Calculated properties

formula & symmetry & case & method & result \\
\hline
Al$_{4}$P$_{3}$As & No. 160 & biaxial ε$_{∥}$ = -1%, (0001) plane & OFR2 & E(ε) − E(0) 2.634 meV per atom; average in-plane stress (tensile positive) -1.906 GPa \\
CuBa$_{4}$LiC$_{2}$O$_{10}$ & No. 121 & +1.5% uniaxial deformation along [100] & GGA-PBEsol & E(ε) − E(0) 1.153 meV per atom; σ (uniaxial, tension positive) 1.784 GPa \\
TiO$_{2}$-II & - & sheared by +3.6% between the [001] and [100] axes & GFN1-xTB (tight binding) & E(ε) − E(0) 3.847 meV per atom; stress in shear 3.740 GPa \\
HSbS$_{2}$ & No. 12 & biaxial ε$_{∥}$ = +0.8%, (010) plane & rVV10 & E(ε) − E(0) 0.361 meV per atom; average in-plane stress (tensile positive) 0.323 GPa \\
NbSrNO$_{2}$ & No. 108 & +0.5% uniaxial deformation along [110] & r2SCAN+rVV10 & E(ε) − E(0) 0.265 meV per atom; σ (uniaxial, tension positive) 1.279 GPa \\
antiperovskite AlTi$_{3}$C & - & +2.25% uniaxial deformation along [110] & SevenNet-l3i5 (machine-learned potential) & E(ε) − E(0) 3.852 meV per atom; σ (uniaxial, tension positive) 3.723 GPa \\
Ca$_{3}$SeC$_{3}$ & No. 187 & -0.75% uniaxial deformation along [0001] & SevenNet-l3i5 (machine-learned potential) & E(ε) − E(0) 0.353 meV per atom; σ (uniaxial, tension positive) -0.787 GPa \\
HfO$_{2}$ & No. 137 & biaxial ε$_{∥}$ = -1.2%, (001) plane & r²SCAN & E(ε) − E(0) 6.693 meV per atom; average in-plane stress (tensile positive) -7.904 GPa \\
tetragonal scheelite BiVO4 & I41/a & +1% biaxial strain in the (001) plane & r2SCAN+D3(BJ)-ATM & E(ε) − E(0) 1.800 meV per atom; average in-plane stress (tensile positive) 2.261 GPa \\
ZrTe & No. 187 & (10$\bar{1}$0) in-plane biaxial strain of +2.4%, no out-of-plane cell relaxation & PET-OMat-S (machine-learned potential) & E(ε) − E(0) 21.14 meV per atom; average in-plane stress (tensile positive) 5.541 GPa \\
SiSn & No. 44 & -1.5% uniaxial deformation along [001] & MACE-MPA-0 (machine-learned potential) & E(ε) − E(0) 0.852 meV per atom; σ (uniaxial, tension positive) -0.615 GPa \\
MoWO$_{6}$ & No. 160 & +2% uniaxial deformation along [0001] & GGA-PBEsol & E(ε) − E(0) 2.519 meV per atom; σ (uniaxial, tension positive) 2.894 GPa \\
delafossite AlCuO$_{2}$ & No. 166 & biaxial ε$_{∥}$ = +3%, (10$\bar{1}$0) plane & PET-OMat-S+D3(BJ) (machine-learned potential) & E(ε) − E(0) 24.70 meV per atom; average in-plane stress (tensile positive) 12.43 GPa \\
PtYSb & No. 216 & ε = -2.25% along [111], all other strain components zero & r²SCAN & E(ε) − E(0) 7.101 meV per atom; σ (uniaxial, tension positive) -4.355 GPa \\
ZrGeO$_{4}$ & No. 141 & biaxial ε$_{∥}$ = -0.5%, (001) plane & r²SCAN & E(ε) − E(0) 0.662 meV per atom; average in-plane stress (tensile positive) -1.816 GPa \\
KLa2NbO6 & C2/m & +2% biaxial strain in the (001) plane & r²SCAN & E(ε) − E(0) 7.546 meV per atom; average in-plane stress (tensile positive) 3.684 GPa \\
Au$_{4}$Ti & No. 87 & +0.75% uniaxial deformation along [100] & EAM (force field) & E(ε) − E(0) 0.138 meV per atom; σ (uniaxial, tension positive) 0.342 GPa \\
ferroelectric TaLiO$_{3}$ & - & +1.5% uniaxial deformation along [0001] & PET-OMat-S (machine-learned potential) & E(ε) − E(0) 1.723 meV per atom; σ (uniaxial, tension positive) 3.323 GPa \\
AlIn$_{2}$N$_{3}$ & No. 119 & (001) in-plane biaxial strain of +1.5%, no out-of-plane cell relaxation & r²SCAN & E(ε) − E(0) 6.130 meV per atom; average in-plane stress (tensile positive) 4.912 GPa \\
Mg$_{3}$NSb & No. 221 & biaxial ε$_{∥}$ = -0.8%, (001) plane & r²SCAN & E(ε) − E(0) 1.242 meV per atom; average in-plane stress (tensile positive) -1.487 GPa \\
Al$_{2}$Cs$_{2}$P$_{2}$S & No. 12 & biaxial ε$_{∥}$ = -1%, (001) plane & GGA-PBEsol & E(ε) − E(0) 1.380 meV per atom; average in-plane stress (tensile positive) -0.829 GPa \\
tetragonal PtS & - & -1% uniaxial deformation along [100] & PBEsol0+SOC & E(ε) − E(0) 0.969 meV per atom; σ (uniaxial, tension positive) -1.725 GPa \\
Zn$_{3}$Cd$_{2}$SSe$_{4}$ & No. 160 & biaxial ε$_{∥}$ = -4.5%, (11$\bar{2}$0) plane & r²SCAN & E(ε) − E(0) 31.94 meV per atom; average in-plane stress (tensile positive) -4.565 GPa \\
Mg2CdZn2S5 & I-4m2 & -1.5% biaxial strain in the (001) plane & r²SCAN & E(ε) − E(0) 2.167 meV per atom; average in-plane stress (tensile positive) -1.076 GPa \\
AlInO$_{3}$ & No. 160 & (11$\bar{2}$0) in-plane biaxial strain of -3.6%, no out-of-plane cell relaxation & SevenNet-0+D3(BJ) (machine-learned potential) & E(ε) − E(0) 40.94 meV per atom; average in-plane stress (tensile positive) -17.85 GPa \\
Ga$_{2}$InBSb$_{3}$P & No. 8 & biaxial ε$_{∥}$ = -1%, (010) plane & r²SCAN & E(ε) − E(0) 2.012 meV per atom; average in-plane stress (tensile positive) -1.270 GPa \\
w-BN & No. 186 & sheared by +2.25% between the [11$\bar{2}$0] and [1$\bar{1}$00] axes & GGA-PBEsol & E(ε) − E(0) 3.755 meV per atom; stress in shear 9.099 GPa \\
Ga$_{3}$B$_{4}$P$_{7}$ & No. 119 & (100) in-plane biaxial strain of -3%, no out-of-plane cell relaxation & MACE-MPA-0 (machine-learned potential) & E(ε) − E(0) 23.33 meV per atom; average in-plane stress (tensile positive) -8.942 GPa \\
AlB$_{5}$P$_{5}$As & No. 6 & ε = +2% along [010], all other strain components zero & r²SCAN & E(ε) − E(0) 4.995 meV per atom; σ (uniaxial, tension positive) 5.904 GPa \\
Cd3Hg2S4Te & Imm2 & +3% biaxial strain in the (100) plane & Stillinger-Weber (force field) & E(ε) − E(0) 15.26 meV per atom; average in-plane stress (tensile positive) 2.987 GPa \\
B$_{2}$PSb & No. 160 & biaxial ε$_{∥}$ = +4.5%, (11$\bar{2}$0) plane & PBEsol+D3 & E(ε) − E(0) 55.22 meV per atom; average in-plane stress (tensile positive) 12.19 GPa \\
Al$_{2}$InP$_{2}$As & No. 119 & (110) in-plane biaxial strain of -4.5%, no out-of-plane cell relaxation & MACE-MPA-0 (machine-learned potential) & E(ε) − E(0) 56.72 meV per atom; average in-plane stress (tensile positive) -9.376 GPa \\